{"compound": "wurtzite AlN with Ca on 33.3% of the cation sites and Ta on 16.7% of the cation sites", "system": "stress-free, one quasi-random Al24Ca16Ta8N48 cell", "method": "HSE06", "remark": "not checked against measurements", "lattice constant a [Å]": 3.427, "lattice constant c [Å]": 5.128}
{"compound": "NH₂/NH-terminated β-Si₃N₄(0001) with 6.0 NH₂ nm⁻² and 6.0 NH nm⁻²", "system": "intact adsorbed TiI4, coverage 0.67 per nm²", "method": "r2SCAN on r2SCAN+rVV10 geometries", "remark": "a bond of the surface opens", "shift of the vacuum level by the adsorbate (relative to the adsorbate-free surface) [eV]": 2.17}
{"compound": "N(Ga)2(Al) dangling-bond defect near the interfaces of Si₃N₄ with the polar faces of Al₀.₂₅Ga₀.₇₅N", "system": "1.0 Å into the Al0.25Ga0.75N from interface 2, the N face, (000-1), of Al0.25Ga0.75N against Si3N4, total charge 0, reaction: N• + H2 → N-H + H", "method": "r2SCAN+rVV10", "remark": "one path at one site in one model; the bonds that change differ from those named; the released atom ends up bonded, not free; an end point may not be fully relaxed; more than one step, with one saddle converged; the path dips below its end; not checked against measurements", "reverse barrier [eV]": 0.59}
{"compound": "a free-standing (111) film of 5 cation layers cut from polar orthorhombic (Pca21) ZrO2", "system": "polar axis c, with 1 HF taken up on each face per 46 Å² cell", "method": "r2SCAN+rVV10", "remark": "not checked against measurements; it may have no barrier to the lower form; only metastable", "spacing between cation layers 1 and 2 (counted from the polarization's positive face) [Å]": 2.931, "spacing between cation layers 2 and 3 (counted from the polarization's positive face) [Å]": 2.994, "spacing between cation layers 3 and 4 (counted from the polarization's positive face) [Å]": 2.993, "spacing between cation layers 4 and 5 (counted from the polarization's positive face) [Å]": 2.975}
{"compound": "the reaction Mo(CH2CHCHCH2)3(g) + 12 H2O2(g) → Mo(s) + 12 CO2(g) + 21 H2(g)", "method": "ωB97M-V with measured sublimation enthalpies", "remark": "this method missed its lab check", "reaction enthalpy at 298 K [eV]": -35.26}
{"compound": "gas-phase reaction WCl → W + Cl", "method": "CCSD(T)//PBE0-D3(BJ)", "remark": "a ground state's spin is unsure", "bond dissociation enthalpy at 298 K [kJ/mol]": 398.6}
{"compound": "gaseous AuCl(PH3)", "system": "name: chloro(phosphine)gold", "method": "ωB97X-D3(BJ)", "Au-Cl distance [Å]": 2.264, "Au-P distance [Å]": 2.221, "Cl-Au-P angle [degrees]": 180}
{"compound": "rutile TiO₂ supercell (8 formula units) with 1 Al and 1 Ta substituting for Ti atoms", "system": "lowest arrangement found, (101) film clamped to the lattice of MoO2, space group P1, the ideal rutile cell's axes, single domain at 0 K and fixed strain", "method": "LDA", "remark": "the same calculation in r2SCAN+rVV10 missed its lab check; for one orientation of the dopants; undoped rutile TiO2 comes out much too soft", "permittivity between fields of ±1 MV/cm (normal to the film)": 92.6, "polarization induced by 1 MV/cm (normal to the film, in the stiffer sense) [μC/cm²]": 7.88, "energy density stored at 1 MV/cm (normal to the film, in the stiffer sense) [J/cm³]": 3.84}
{"compound": "Cu_6/TiC(100) (clean surface)", "system": "lowest form found, unreacted with the surface", "method": "PBEsol", "remark": "the same calculation in r2SCAN+rVV10 missed its lab check", "binding energy per atom against isolated adatoms (positive if bound) [eV]": 0.82, "energy to detach one atom as an isolated adatom [eV]": 1.22, "energy per atom relative to the bulk metal [eV]": 0.63, "binding energy per atom against free atoms (positive if bound) [eV]": 3.45, "energy to split into adsorbed clusters of 4 and 2 atoms [eV]": 1.19, "energy to split into adsorbed clusters of 3 and 3 atoms [eV]": 1.26}
{"compound": "Zr3O", "space_group": "R-3c", "system": "r2SCAN structure", "method": "LAK + Boltzmann transport with a constant mean free path", "remark": "the same calculation in r2SCAN missed its lab check; a component's sign depends on the scattering that is assumed; so anisotropic that a polycrystal's value can lie far from the mean", "ordinary weak-field Hall coefficient at 295 K (negative if electron-like) (field along a) [×10⁻¹⁰ m³/C]": -6.54, "ordinary weak-field Hall coefficient at 295 K (negative if electron-like) (field along c) [×10⁻¹⁰ m³/C]": -7.28, "ordinary weak-field Hall coefficient at 295 K (negative if electron-like) (averaged over directions) [×10⁻¹⁰ m³/C]": -6.79}
{"compound": "gas-phase reaction Al(dmap)Cl2 → AlHCl2 + CH3N(CH3)CH2C(CH3)O", "system": "dmap: 1-dimethylamino-2-propoxide", "method": "ωB97M-V//PBE0-D3(BJ) in PySCF", "remark": "not checked against measurements", "reaction enthalpy at 298 K [kJ/mol]": 318.2}
{"compound": "the gas-phase reaction SnMe3(OMe) → SnMe2(OMe) + Me", "method": "a collision-limit estimate on PBE0-D3(BJ)", "remark": "not checked against measurements", "log10 of an upper bound on the high-pressure rate constant in s⁻¹ (200 °C)": -12.2, "log10 of an upper bound on the high-pressure rate constant in s⁻¹ (300 °C)": -6.8, "log10 of an upper bound on the high-pressure rate constant in s⁻¹ (400 °C)": -3.1}
{"compound": "second transition state in the aqueous cleavage of the Ge-H bond of GeH2(SiH3)-H (a cluster model of SiGe) by OH⁻", "system": "3 further explicit waters, etchant at 1 mol/L, direct path with no adduct; at this point: H transfer", "method": "B3LYP-D4/C-PCM", "Ge-H distance (bond to the leaving group) [Å]": 3.344, "magnitude of the imaginary frequency [cm-1]": 1281}
{"compound": "gas-phase reaction CH3CHCHC(CH3)O → CH3CHCHCO + CH3", "method": "CCSD(T)//PBE0-D3(BJ)", "reaction enthalpy at 298 K [kJ/mol]": 358.4}
{"compound": "Si dangling bond (backed by three N) near the interface of SiO2 on Si3N4 (model 2)", "system": "2.3 Å into the amorphous Si3N4 from interface 1", "method": "r2SCAN", "remark": "one site in one model; the same calculation in HSE06 missed its lab check", "effective correlation energy U (charge 0) [eV]": 1.45}
{"compound": "low-density a-InGaZnO₄ (ρ = 5.53 g/cm³)", "system": "O atom (of a hydroxyl; neighbours In at 2.10 Å (which has 5 O), In at 2.10 Å (6 O); H at 0.990 Å; 0.99 Å from the defect) at interstitial H (charge +1; as a hydroxyl; nearest metals Ga at 2.5 Å, In at 2.7 Å, In at 2.7 Å, In at 2.8 Å and Zn at 3.1 Å)", "method": "HSE06 on r2SCAN geometries", "remark": "such values missed their lab check; a learned potential made the glass; the sign means little, as η is near 1", "quadrupole coupling C_Q of ¹⁷O [MHz]": 6.29, "field-gradient asymmetry η": 0.80}
{"compound": "the gas-phase dissociative ionization e⁻ + InMeF(dmp) → InMe(dmp)⁺ + F + 2 e⁻", "system": "dmp: 3-dimethylaminopropyl", "method": "B2GP-PLYP-D3(BJ)//ωB97X-D3(BJ)", "remark": "not checked against measurements", "thermochemical threshold energy at 0 K [eV]": 10.29}
{"compound": "gaseous bis(trimethylsilyl)tellurium (Te(SiMe3)2)", "system": "Te atom (bonded to 2 Si), isolated molecule", "method": "r2SCAN on r2SCAN+rVV10 geometries", "Bader charge of Te (ground state) [e]": -0.92, "Bader charge of Te (with the core hole, counting its charge) [e]": -0.55}
{"compound": "pristine NiAl(110)", "system": "As atom (in AsH; bonded to H, and to 2 Ni and 2 Al of the surface) of reacted AsH3 (split into AsH (on Al and Ni) and 2 × H (on Ni)), coverage 1.08 per nm²", "method": "r2SCAN ΔSCF on r2SCAN+rVV10 geometries", "remark": "its lab check passed, but had no case like this; its calibration, in a metal, may not carry over; other products may be lower", "core-level As 3d5/2 binding energy (from the Fermi level, calibrated to one measured line) [eV]": 40.95}
{"compound": "gaseous EtSH⁺", "system": "doublet, cation of: ethanethiol", "method": "ωB97X-D3(BJ)", "shortest C-H bond length [Å]": 1.091, "longest C-H bond length [Å]": 1.101, "C-C distance [Å]": 1.521, "C-S bond length [Å]": 1.780, "S-H bond length [Å]": 1.353}
{"compound": "amorphous In-Ga-Zn oxide (In:Ga:Zn = 3:1:2)", "system": "Zn atom (bonded to 4 O; 3.89 Å from the defect) at an O vacancy holding one H (charge +1; as H on metal; the missing O was bonded to 1 In, 1 Ga and 2 Zn; nearest metals Ga at 1.7 Å, In at 2.2 Å, Zn at 2.9 Å, Zn at 3.0 Å and Zn at 3.0 Å)", "method": "r2SCAN", "remark": "not checked against measurements; a learned potential made the glass; includes a lasting rearrangement of the glass; without the cell's charged background, about 0.2 eV higher per unit of positive charge; with the core hole its sign may differ", "initial-state Zn 1s binding-energy shift (relative to its element's mean in the defect-free film) [eV]": -0.10, "initial-state Zn 1s binding-energy shift (relative to the same atom without the defect) [eV]": -0.47}
{"compound": "gaseous Ti(OtBu)⁺", "system": "rearranged, cation of: (tert-butoxo)titanium", "method": "ωB97M-V//ωB97X-D3(BJ)", "ground-state spin multiplicity": 3}
{"compound": "CH₃CHCHC/ScSi(010) (Sc/Si-terminated, axis convention c < a < b)", "method": "RPBE//rev-vdW-DF2", "remark": "the same calculation in rev-vdW-DF2 missed its lab check; the program warned about an electronic state", "formation energy (against CH4(g) and H2(g)) [eV]": 4.93}
{"compound": "decomposition step of surface-bound cyclic CH₂CH₂CH₂CH₂CH₂CH₂CH₂CH to cyclic CH₂CH₂CH₂CH₂CH₂CH₂CHCH plus adsorbed H on Al/Ir-terminated IrAl(110)", "method": "RPBE//rev-vdW-DF2", "remark": "not checked against measurements", "reaction energy (each species adsorbed separately) [eV]": -0.76}
{"compound": "N3≡Ga• dangling bond near the Al₂SiO₅/GaN(0001) interface", "system": "0.9 Å into the GaN from interface 1, the Ga face, (0001), of GaN against Al2SiO5, total charge 0, reaction: Ga• + H2 → Ga-H + H", "method": "r2SCAN+rVV10", "remark": "one path at one site in one model; the released atom ends up bonded, not free; not checked against measurements", "forward barrier [eV]": 0.60}
{"compound": "orthorhombic Hf₀.₅Zr₀.₅O₂ capacitor with W(001) electrodes", "system": "model's only W atom bonded to seven W and one O in the electrode in a stack", "method": "PBEsol on r2SCAN geometries", "remark": "atoms' shifts narrowly missed their lab check; one small model of the interface", "initial-state W 4f binding-energy shift (relative to the mean line inside the electrode) [eV]": -0.07}
{"compound": "transfer of N(CH₃)₂ from adsorbed Al(N(CH₃)₂)F to the Al-terminated Al₃Ti(110) surface leaving adsorbed AlF", "method": "harmonic transition-state theory on RPBE//rev-vdW-DF2", "log10 of the forward rate constant in s⁻¹ (200 °C)": 4.0, "log10 of the forward rate constant in s⁻¹ (300 °C)": 5.6, "log10 of the forward rate constant in s⁻¹ (400 °C)": 6.8, "log10 of the backward rate constant in s⁻¹ (300 °C, per site at unit coverages)": 8.7}
{"compound": "gas-phase reaction Al(N(CH3)2)2(Me-amd) → Al(CH3NC(CH2)NCH3)(N(CH3)2) + HN(CH3)2", "system": "Me-amd: N,N'-dimethylacetamidinate", "method": "transition-state theory on ωB97M(2)//PBE0-D3(BJ) with Lindemann falloff", "remark": "the same calculation in ωB97M-V missed its lab check on main-group rates; the saddle lies below the separated products", "log10 of the rate constant in s⁻¹ (300 °C, in 100 Pa of N2)": -4.6}
{"compound": "H interstitial in an amorphous Ga-Zn mixed oxide (Ga:Zn = 5:1 by moles of metal)", "method": "DD-PBE0", "remark": "a learned potential made the glass; not checked against measurements", "standard deviation over samples of the transition level (+1/-1, between each charge's most stable site, counting only the hydride at -1) [eV]": 0.16, "standard deviation over samples of the transition level (+1/-1, between each charge's most stable site) [eV]": 0.15}
{"compound": "gas-phase reaction SbCl2(OH) → SbCl2 + OH", "method": "CCSD(T)//PBE0-D3(BJ)", "remark": "not checked against measurements", "bond dissociation enthalpy at 298 K [kJ/mol]": 352.9}
{"compound": "MoO(HCl)(NH₂) bound to the (001) face of β-Mo₂N terminated by both molybdenum and nitrogen", "method": "optB88-vdW//rev-vdW-DF2", "remark": "the same calculation in rev-vdW-DF2 missed its lab check; some starts fell apart, so it may be short-lived", "formation energy (against Mo(s), HCl(g), NH3(g), H2O(g) and H2(g)) [eV]": -1.68}
{"compound": "second transition state in the aqueous cleavage of the Ge-Ge bond of Ge(GeH3)(OH)2-GeH3 (a cluster model of germanium) by water (helped by F⁻)", "system": "3 further explicit waters, etchant at 1 mol/L, direct path with no adduct; at this point: H transfer", "method": "B3LYP-D4/C-PCM", "Ge-Ge distance (bond to the leaving group) [Å]": 4.215, "magnitude of the imaginary frequency [cm-1]": 121}